Calculated properties

According to PBEsol, a sheet of In₃AlGa₂Se₆ (remark: doubtful) has an IP of 6.08 eV. At the PBE+D3 level, CdInGaSe₄ (I4̄) shows a hole effective mass (harmonic mean over directions) of 0.297 mₑ. According to MACE-MPA-0 (machine-learned potential), CrFe₂Al (Fm3̄m) has an atomic volume of 11.8 Å³ per atom. At the PBE level, Zr-site Hf (HfZr) in CoZrP₂ (P4/nmm) (25% Hf) shows a density of states within about 0.4 eV of the Fermi energy of 0.622 states/eV per atom.